Simulation summary

Au$_{2}$Cu$_{2}$InSn (100) in I4mm, 4.0 Å thin film by GGA-PBEsol -> density of states within about 0.2 eV of the Fermi level 0.450 states/eV per atom
ordered W$_{0.5}$Mo$_{0.5}$Si$_{2}$ (010) in Cmmm, 7.9 Å thin film by GGA-PBEsol -> density of states within about 0.2 eV of the Fermi level 0.492 states/eV per atom
SrPtZnGa (11$\bar{2}$0) in R3m, 8.7 Å thin film by GGA-PBEsol (remark: doubtful) -> density of states within about 0.2 eV of the Fermi level 0.549 states/eV per atom
Sc$_{2}$Pt$_{3}$Si$_{2}$, (010) surface slab, ~9 Å thick, outermost Sc replaced by Zr by GGA-PBE -> density of states within about 0.2 eV of the Fermi level 0.355 states/eV per atom
Hf$_{3}$SSe$_{2}$Te$_{3}$ in Cm, nanosheet, 1L by PBE+D3(BJ) -> density of states within about 0.2 eV of the Fermi level 0.219 states/eV per atom
Si$_{2}$CGe in P$\bar{4}$m2 by GGA-PBEsol -> density of states within about 0.2 eV of the Fermi level 0.122 states/eV per atom
FeNi (11$\bar{2}$0) in R$\bar{3}$m, 5.0 Å thin film by GGA-PBE -> density of states within about 0.2 eV of the Fermi level 1.113 states/eV per atom, spin polarisation near the Fermi level -66.82 %, largest spin moment on one atom 2.961 μB
RuMnO$_{4}$ (010) in Cmmm, 6.4 Å thin film by GGA-PBE (remark: doubtful) -> density of states within about 0.2 eV of the Fermi level 0.422 states/eV per atom, spin polarisation near the Fermi level 40.91 %, largest spin moment on one atom 2.665 μB
LaAg$_{2}$ in Imma by GGA-PBEsol -> density of states within about 0.2 eV of the Fermi level 0.820 states/eV per atom
TaTiC2 in P4/mmm, (110) surface, 10.9 Å film by GGA-PBEsol -> density of states within about 0.2 eV of the Fermi level 0.321 states/eV per atom
Ti$_{2}$CN (110) in P4/mmm, 4.3 Å thin film by GGA-PBE -> density of states within about 0.2 eV of the Fermi level 0.373 states/eV per atom
VSnS2Se2 in Pm, sheet, 2 layers by DFT-LDA -> density of states within about 0.2 eV of the Fermi level 0.507 states/eV per atom, spin polarisation near the Fermi level 27.46 %, largest spin moment on one atom 0.620 μB
LiPd in P-6m2 by GGA-PBEsol -> density of states within about 0.2 eV of the Fermi level 0.324 states/eV per atom, mean Fermi velocity 7.491 10⁵ m/s
FeB-type ZrGe (010), 7.9 Å thin film by GGA-PBE -> density of states within about 0.2 eV of the Fermi level 0.531 states/eV per atom
hcp Ag (0001) in P6$_{3}$/mmc, 18.8 Å thin film by SCC-DFTB (tight binding) -> density of states within about 0.2 eV of the Fermi level 0.338 states/eV per atom
Fe3Co in Immm, (010) surface, 7.9 Å film by r²SCAN -> density of states within about 0.2 eV of the Fermi level 0.622 states/eV per atom, spin polarisation near the Fermi level -58.70 %, largest spin moment on one atom 2.914 μB
hexagonal YPdAl (10$\bar{1}$0), 6.2 Å thin film by GGA-PBE -> density of states within about 0.2 eV of the Fermi level 0.677 states/eV per atom
B1 TaC (110), 11.1 Å thin film by DFT-LDA -> density of states within about 0.2 eV of the Fermi level 0.380 states/eV per atom
AgCuAu2Sn2 in Immm, (100) surface, 8.1 Å film by PW91 -> density of states within about 0.2 eV of the Fermi level 0.314 states/eV per atom
SrAlGe, (11$\bar{2}$0) surface slab, approximately 11 Å thick, indexed in the ordered unit cell, with Cu on the outermost Al sites by GGA-PBEsol -> density of states within about 0.2 eV of the Fermi level 0.336 states/eV per atom
Te (001) in Pm$\bar{3}$m, 9.6 Å thin film by GGA-PBEsol -> density of states within about 0.2 eV of the Fermi level 0.664 states/eV per atom
VMo$_{3}$ in Cmmm by GGA-PBEsol -> density of states within about 0.2 eV of the Fermi level 0.548 states/eV per atom, mean Fermi velocity 6.078 10⁵ m/s, shear modulus (Hill average) 109.6 GPa, Young's modulus (Hill average) 288.3 GPa, Poisson's ratio (Hill average) 0.315, longitudinal speed of sound in a polycrystal 6.526 km/s
C49 TiSi$_{2}$ (001), 8.9 Å thin film by optB88-vdW (remark: doubtful) -> density of states within about 0.2 eV of the Fermi level 0.360 states/eV per atom
ordered WSi$_{1.5}$Ge$_{0.5}$ (010) in Amm2, 6.9 Å thin film by DFT-LDA (remark: doubtful) -> density of states within about 0.2 eV of the Fermi level 0.638 states/eV per atom